| crystal | space group | system | theory | remark | result |
|---|---|---|---|---|---|
| BeSe (beryllium selenide) | F$\bar{4}$3m, No. 216 | (111)[11$\bar{2}$] shear loading, all other σ$_{ij}$ = 0 | RPBE | - | τ$_{true}$(γ = 42%) 8.81 GPa; τ$_{true}$(γ = 43%) 8.82 GPa; τ$_{true}$(γ = 43.8%) 8.83 GPa; τ$_{true}$(γ = 44.6%) 8.66 GPa |
| the gas-phase dissociation CoFCl(tmeda) → CoCl(tmeda) + F | - | tmeda: tetramethylethylenediamine | PBE0-D3(BJ)//ωB97X-D3(BJ) | not checked against measurements | bond dissociation energy (BDE) at 0 K 5.12 eV |
| H* release from Mo((CH$_{3}$)$_{3}$CN)2(N(CH$_{3}$)$_{2}$)2* to form Mo((CH$_{3}$)$_{3}$CN)2(CH$_{3}$NCH$_{2}$)(N(CH$_{3}$)$_{2}$)* on Mo(321) bearing a coadsorbed Al layer of 5.4 atoms per nm² | - | simulation cell of 1.67 nm² in the surface plane | rev-vdW-DF2 | this method missed its lab check on clean surfaces' barriers | reaction barrier measured from the adsorbed reactant 0.49 eV; transition-state level on the energy profile, with the gas-phase reactant as zero -2.48 eV |
| one Br atom on free-standing monolayer h-BN with a four-atom hole (one N and its three neighbours) | - | at its landing spot on the sheet | r²SCAN+rVV10 | bonds of the sheet break open | μ$_{anti}$,max (PAW sphere) 0.57 μ_B; magnitude of the largest atomic moment in its PAW sphere 0.57 μ_B |
| α-cristobalite SiO2(101) with 4.9 single silanols per nm² | - | etch step (*O)TiF3 + HF(g) + H2O(g) → *OH + H2O(g) + TiF4(g) (HF breaking the last Ti-O back bond, with H2O as the proton's relay; once the site has reacted with 2 HF; Ti in place of the reacting Si atom; the site also has a dative bond to *OH), 1.63 nm² cell | r²SCAN+rVV10 | - | E$_{coads}$(with ZPE) − E$_{coads}$(without ZPE) for both molecules before reaction 0.18 eV |
| hydroxylated α-Al2O3(0001), with 15.3 bridging OH per nm² | - | ordered monolayer of the aminosilane C15H33NSi (O-H* + R-SiMe2(NMe2) → O-SiMe2R* + HNMe2, R = undec-10-enyl), 2.04 molecules per nm², 2 per cell | optB88-vdW on rev-vdW-DF2 geometries | not checked against measurements | monolayer formation energy per molecule from the uncoated substrate and the vapor (negative values favorable) -1.43 eV |
| the reaction Hf(HBr)(NH2)Br3* → Hf(NH2)Br3* + HBr* on Hf/N-terminated HfN(100) | - | - | harmonic transition-state theory on rev-vdW-DF2 | this method missed its lab check on barriers; freeing the products takes more than this barrier; a reactant or product has no intact minimum | log10(k$_{f}$/s⁻¹) at 200 °C 10.4; log10(k$_{f}$/s⁻¹) at 300 °C 10.7; log10(k$_{f}$/s⁻¹) at 400 °C 10.9 |
| BN | F-43m | S on N's site next to interstitial H, charge 0, C3v symmetry, atom: the defect's H, with 1 B as neighbours | r2SCAN | - | largest principal self-force constant with all other atoms frozen 30.3 eV/Å²; on-site force constant along the intermediate principal axis (all other atoms fixed) 12.9 eV/Å²; on-site IFC (softest axis, other atoms fixed) 12.8 eV/Å²; H − D isotopic difference in harmonic zero-point vibrational energy (ZPVE) 117 meV |
| interstitial oxygen close to the interface of a-HfO$_{2}$ on 1L MoS$_{2}$ | - | 0.1 Å into the monolayer MoS2 from interface 1, bonded to 1 S at charge 0, bonded to 1 H + 1 Hf at charge -2 | TASK | one site in one model; the defect moves or rebonds away from this site; the same calculation in HSE06 missed its lab check | U_eff (q = -1) -0.89 eV |
| P21/c Hf$_{0.25}$Zr$_{0.75}$O$_{2}$ with 6.25% of the cations replaced by Ti | - | stress-free, Zr$_{23}$Hf$_{7}$Ti$_{2}$O$_{64}$ SQS supercell, one configuration | r²SCAN+rVV10 | - | average Bader charge of Ti 2.35 e; average Bader charge of Zr 2.68 e; average Bader charge of Hf 2.72 e; average Bader charge of O -1.33 e |
| CH$_{3}$O on the hfac-covered Ru(0001) surface (1.3 hfac nm⁻²) | - | 1.59 nm² cell, hfac: hexafluoroacetylacetonate | r²SCAN+rVV10//rev-vdW-DF2 | the same calculation in rev-vdW-DF2 missed its lab check on clean surfaces | reaction energy to form it from the gases CH$_{4}$, H$_{2}$O and H$_{2}$ 0.17 eV |
| amorphous InGaZnO_x (In/Ga/Zn molar ratio 1/1/4) | - | Zn atom (neighbours O at 1.94 and 1.95 Å; H at 1.75 Å; nearest metal Zn at 2.67 Å; 1.56 Å from the defect) at an O vacancy holding one H (charge -1; as H on metal; the missing O was bonded to 1 In and 2 Zn; nearest metals Zn at 1.6 Å, Zn at 1.8 Å, In at 1.8 Å, In at 2.8 Å and Zn at 2.8 Å) | HSE06 ΔSCF on r²SCAN geometries | not checked against measurements; a learned potential made the glass; metals trap two of the electrons, and in HSE06 such forms are almost never as stable as charge +1; without the cell's charged background, about 0.2 eV higher per unit of positive charge | zinc 2p core-level binding energy minus its mean value in the film without defects 0.42 eV |
| clean Pd(111) | - | ordered monolayer of the amine C12H27N (R-NH2 → RNH2*, R = dodecyl), coverage 4.36 molecules nm⁻², 2 per surface cell | optB88-vdW on rev-vdW-DF2 geometries | not checked against measurements; r2SCAN+rVV10's magnetism here may be an artefact; noisy by about 0.05 eV | surface work function prior to functionalisation 5.58 eV |
| H at an interstitial site in amorphous In-Ga-Zn oxide (In:Ga:Zn = 2:1:2 at. ratio) | - | N = 161 atoms, sample 7 | DD-PBE0 + transition-state theory with r²SCAN prefactors | a learned potential made the glass; the activation energy is too high, to judge by measurements | log₁₀(D / cm² s⁻¹) in charge state +1 at 100 °C -18.5; log₁₀(D / cm² s⁻¹) in charge state +1 at 200 °C -14.7; log₁₀(D / cm² s⁻¹) in charge state +1 at 300 °C -12.3; log₁₀(D / cm² s⁻¹) in charge state +1 at 400 °C -10.6 |
| β-Si$_{3}$N$_{4}$(0001) functionalized with 6.0 NH$_{2}$ and 6.0 NH per square nanometer | - | reaction N-AlMe(NH2)* + NH3 → N-Al(NH2)2* + CH4 (co-reactant's ligand exchange; following N-H* + AlMe3 → N-AlMe2* + CH4 and then N-AlMe2* + NH3 → N-AlMe(NH2)* + CH4; the grafted Al is bonded to one N and two NH2 of the surface), periodic cell with a 1.50 nm² cross section | r²SCAN+rVV10 | - | ZPE contribution to E$_{a}$ (from the adsorbed state) -0.08 eV; zero-point energy correction to the transition-state energy relative to the separated reactants -0.02 eV; ZPE contribution to the adsorption energy of the intact reactant 0.06 eV; ΔZPE (separated reactants → separated products) 0.01 eV |
| AlH(CH$_{3}$)$_{2}$* → AlH(CH$_{3}$)* + CH$_{3}$* on the Al/Co-terminated CoAl(110) surface with 14.3 preadsorbed Al atoms/nm² | - | simulation cell of 0.91 nm² in the surface plane | harmonic transition-state theory on rev-vdW-DF2 | this method missed its lab check on clean surfaces' barriers | log10 of the reverse rate constant in s⁻¹ at 300 °C, per site at unit coverages 7.9; log10 of the reaction probability per gas-surface collision at 300 °C 0.0 |